Computed values

The reaction O-H* + Ru(chd)(CO)3 → O-Ru(CO)3(chd·H)* (Ru(chd)(CO)3 = tricarbonyl(1,3-cyclohexadiene)ruthenium) on amorphous MoO3 with 4.1 × 10¹⁴ OH/cm² (model of Mo native oxide) (simulation cell cross-section 1.46 nm²) was studied in r²SCAN+rVV10 (remark: one patch of a glass that a learned potential made), where its d(H–C) of the new bond in the product equals 1.09 Å and its d(Ru–O) of the new bond in the product equals 2.11 Å. Within binary-encounter-Bethe (BEB) theory on Hartree-Fock orbitals with an ωB97M-V threshold, gaseous Cu(acac)(C2H4) (name: (acetylacetonato)(ethylene)copper) (remark: not checked against measurements; Hartree-Fock's electronic state may differ from DFT's) is found to have a σ_ion (total, electron impact, 10 eV) of 0.380 Å², a σ_ion (total, electron impact, 12 eV) of 0.909 Å², a σ_ion (total, electron impact, 15 eV) of 2.14 Å², a σ_ion (total, electron impact, 20 eV) of 5.67 Å², a σ_ion (total, electron impact, 30 eV) of 11.8 Å² and a σ_ion (total, electron impact, 50 eV) of 18.0 Å². Within harmonic transition-state theory on RPBE//rev-vdW-DF2, the CH2NH* → CH2N* + H* step on ruthenium/silicon-terminated CsCl-type RuSi(110) is found to have a log10 of the forward rate coefficient in s⁻¹ at 200 °C of 4.4, a log10 of the forward rate coefficient in s⁻¹ at 300 °C of 5.9, a log10 of the forward rate coefficient in s⁻¹ at 400 °C of 7.1, a log10 kb (s⁻¹ per site, unit coverages) at 300 °C of 2.6 and a log10 of the reactive sticking coefficient at 300 °C of -9.3. Within r²SCAN+rVV10, the band of the bend of SiH bonded to two Si (mixed with the bend of H bonded to two Si; the lower in wavenumber of 2 such; one mode per cell) at the reacting site after the step H* + H* → H2(g) (with both atoms from the first of two neighbouring top atoms that aren't dimerised (SiH-H and SiH-H); each site atom also has an outer H) on H-covered Si(001)-2×1 (2.4 nm² cell) (remark: not checked against measurements; this method's intensities are noisy on Si and Ge, and weak ones by twofold or more; the product may have lower forms) is found to have an infrared intensity per cell for polarization perpendicular to the surface of 0.0 km/mol. gaseous NbCl4(OEt) was studied in PBE0-D3(BJ), where its total dipole moment equals 4.48 D, its highest occupied molecular orbital (HOMO) energy equals -8.57 eV, its calculated HOMO–LUMO gap equals 5.39 eV, its zero-point vibrational energy equals 199.8 kJ mol⁻¹, its molar entropy under standard conditions of pressure, 298 K equals 469 J/(mol K) and its wavenumber of the strongest IR-active mode in the harmonic approximation equals 1158 cm^-1. Within r²SCAN with half a core hole, an O atom (of a hydroxyl; neighbours In at 2.15 Å (which has 6 O), In at 2.25 Å (6 O), In at 2.51 Å (6 O); H at 0.991 Å; 0.99 Å from the defect) at interstitial H (charge +1; as a hydroxyl; nearest metals In at 2.5 Å, In at 2.7 Å, Ga at 2.7 Å, Ga at 2.9 Å and In at 3.1 Å) in amorphous InGaZnO4 (1 eV broadening, energy scale calibrated to ZnO's measured peak) (remark: not checked against measurements; a learned potential made the glass) is found to have a X-ray absorption cross-section σ at O K-edge peak 1 of 2 of 0.96 Mb and an O K-edge XAS intensity at the top of peak 2 of 2 (as a cross section) of 1.40 Mb. Within RPBE + Boltzmann transport with electron-phonon scattering, CsCl-type FeTi (remark: the same calculation in r2SCAN missed its lab check on Hall coefficients for a constant mean free path) is found to have an ordinary Hall coefficient R0 in the weak-field limit at 295 K (negative for electron-like carriers) of 13.9 ×10⁻¹⁰ m³/C and a lattice-scattering-limited Hall mobility at 295 K of 170 cm2/V·s. Within HSE06 ΔSCF on r²SCAN+rVV10 geometries, a surface Zn atom (bonded to 3 O, and to O of the adsorbate; 1.4 Å below the adsorbate-free surface's top heavy atom) beside the adsorbed product of the step OH* + CF3COOH → O2CCF3* + H2O on hydroxylated wz-ZnO(0001) (5.6 μ-OH nm⁻²) (coverage = 0.92/nm2) (remark: its lab check passed, but had no case like this; the slab has an unscreened polarization field; the slab's own field lowers the top's lines by roughly 0.2 eV against the substrate's; the product may have lower forms) is found to have a Zn 2p3/2 chemical shift referenced to the substrate's own Zn 2p3/2 line of 0.22 eV. Co on Ni's site in NiAl [Pm-3m] (rich limits set by the pure elements or spontaneous vacancies, ignoring other compounds) was studied in r²SCAN (remark: not checked against measurements), where its solution energy of Co under Ni-rich conditions, relative to bulk Co equals 0.29 eV and its solution energy of Co under Al-rich conditions, relative to bulk Co equals -0.77 eV. Within a collision-limit estimate on ωB97M-V//PBE0-D3(BJ), the gas-phase reaction AlMe2(NH2) → AlMe(NH2) + Me (remark: not checked against measurements) is found to have a log10 of an upper bound on the high-pressure rate constant in s⁻¹ at 200 °C of -21.5, a log10 of an upper bound on the high-pressure rate constant in s⁻¹ at 300 °C of -14.5 and a log10 of an upper bound on the high-pressure rate constant in s⁻¹ at 400 °C of -9.7. the silicon nitride wet-etch step in which two HF molecules cleave the Si-N bond of the model cluster SiF3-NHSiH3 in water (3 additional explicit water molecules, 1 M preassociated etchant, associative pathway) was studied in DLPNO-CCSD(T)/CBS//B3LYP-D4 plus ωB97M-V/SMD solvation (remark: this method missed its lab check), where its ΔG of the product complex vs. separated reactants (25 °C) equals -74.7 kJ mol⁻¹. Within harmonic transition-state theory on optB88-vdW//rev-vdW-DF2, the reaction Si(CH3)2(N(C(CH3)(NCH3))(CH3))* → Me-amd* + Si(CH3)2* on Ru(0001) (Me-amd: N,N'-dimethylacetamidinate) (remark: the same calculation in rev-vdW-DF2 missed its lab check on barriers) is found to have a log10 of the forward rate coefficient in s⁻¹ at 200 °C of 10.1, a log10 of the forward rate coefficient in s⁻¹ at 300 °C of 10.8, a log10 of the forward rate coefficient in s⁻¹ at 400 °C of 11.3 and a log10 kb (s⁻¹ per site, unit coverages) at 300 °C of 7.3. the gas-phase dissociative ionization e⁻ + FeCp(SiH3)(CO)2 → FeCp(SiH3)(CO) + CO⁺ + 2 e⁻ was studied in ωB97M-V//ωB97X-D3(BJ) (remark: not checked against measurements; the double hybrid and the other functionals disagree), where its thermochemical threshold at 0 K equals 15.85 eV. The reaction Sc* + 3 F* + 3 Al(CH3)3(g) → Sc vacancy + Sc(CH3)3(g) + 3 AlF(CH3)2(g) at a top Sc atom (originally bonded to 6 F) on hexacoordinate site on the (100) face of ScF3 (1.62 nm^2 surface supercell) was studied in HSE06-D3(BJ)//r²SCAN+rVV10 (remark: r2SCAN+rVV10 missed its lab check on which materials etch; includes a rearrangement of the surface; the vacancy's form may be peculiar to r2SCAN+rVV10), where its total reaction energy per atom removed equals 6.74 eV. one Ga atom on a free-standing 1H-MoSe2 monolayer with an Se tetravacancy, two adjacent sites vacant in both the top and bottom faces (adatom at its adsorption site, supercell with 77 sheet atoms) was studied in r²SCAN+rVV10, where its highest occupied level relative to vacuum on the atom side equals -5.26 eV and its bottom empty electronic level, measured from the vacuum level on the side where the atom sits equals -4.73 eV. the gas-phase dissociation Ir(iPr-amd)(CO)2 → Ir(iPr-amd)(CO) + CO (iPr-amd: N,N'-diisopropylacetamidinato) was studied in B2GP-PLYP-D3(BJ)//ωB97X-D3(BJ) (remark: not checked against measurements), where its dissociation energy at 0 K equals 3.03 eV. Within scalar-relativistic r²SCAN, an isolated neutral Sc–Pd atom pair (lowest electronic state identified) is found to have a ΔE from the lowest to the next-lowest electronic configuration found at R = 1.2 Å of 0.38 eV, a ΔE from the lowest to the next-lowest electronic configuration found at R = 1.3 Å of 0.10 eV, a ΔE from the lowest to the next-lowest electronic configuration found at R = 1.4 Å of 0.15 eV, a ΔE from the lowest to the next-lowest electronic configuration found at R = 1.5 Å of 0.37 eV, a ΔE from the lowest to the next-lowest electronic configuration found at R = 1.6 Å of 0.55 eV and a ΔE from the lowest to the next-lowest electronic configuration found at R = 1.8 Å of 0.34 eV. gaseous POCl (name: chlorooxophosphorus) was studied in ωB97X-D3(BJ), where its ZPE equals 0.135 eV. the gas-phase dissociative electron attachment e⁻ + AuMe(N2) → AuMe⁻ + N2 was studied in ωB97M-V//ωB97X-D3(BJ) (remark: not checked against measurements), where its thermochemical threshold at 0 K equals 0.04 eV. An O atom (in C5H13O2Si; bonded to C and Si) of reacted Si(nPr)(OMe)3 (split into C5H13O2Si (on Mo) and CH3O (on Mo)) on clean (110) surface of molybdenum (coverage = 0.65/nm2) was studied in PBEsol ΔSCF on r²SCAN+rVV10 geometries (remark: not checked against measurements; other products may be lower), where its core-level O 1s binding-energy shift (relative to O bonded to C and Si in gaseous Si(nPr)(OMe)3, after adding the adsorbate-free surface's work function) equals -0.86 eV. the gas-phase ion-pair formation e⁻ + SbHMe2 → SbMe2⁺ + H⁻ + e⁻ was studied in PBE0-D3(BJ)//ωB97X-D3(BJ) (remark: not checked against measurements), where its thermochemical threshold at 0 K equals 9.64 eV. A Hf atom (in C6H18HfN3; bonded to 3 N, and to N and 2 O of the surface) of the adsorbed product of the step N-H* + Hf(NMe2)4 → N-Hf(NMe2)3* + HNMe2 on aminated monoclinic HfO2(001), with 3.8 bridging NH2 and 3.8 bridging OH per nm² (coverage 0.95 per nm²) was studied in r²SCAN ΔSCF on r²SCAN+rVV10 geometries (remark: its lab check passed, but had no case like this; the surface is metastable, as it has a lower form; the product may have lower forms; less sure for a transition metal in a compound), where its Hf 4f7/2 chemical shift referenced to the substrate's own Hf 4f7/2 line equals -0.94 eV, its initial-state term of ΔEB(Hf 4f7/2) relative to the substrate line equals -0.89 eV and its final-state term of ΔEB(Hf 4f7/2) relative to the substrate peak equals -0.05 eV. an isolated neutral Mn–Sr atom pair (lowest-lying state found, unrestricted orbitals) was studied in scalar-relativistic MP2 (remark: less sure, as one determinant describes the pair poorly; unlike r2SCAN's), where its net number of unpaired electrons at 2.2 Å equals 5, its net number of unpaired electrons at 2.4 Å equals 7 and its net number of unpaired electrons at 2.6 Å equals 7. the gas-phase reaction Al(CH3)ClF → AlCl + CH3F was studied in rev-vdW-DF2//PBE0-D3(BJ) (remark: not checked against measurements), where its molar enthalpy of reaction at 298 K equals 320.6 kJ mol⁻¹.